| Crystal | Space group | Theory | Volume [Å³/atom] |
|---|---|---|---|
| CaSnSe2 | P4/mmm, #123 | SCAN+rVV10 | 26.4 |